DFT results

Q: What does DFT-LDA give for tetragonal V4CrFe intermetallic (space group No. 123)?
A: The volume is 11.7 Å³ per atom.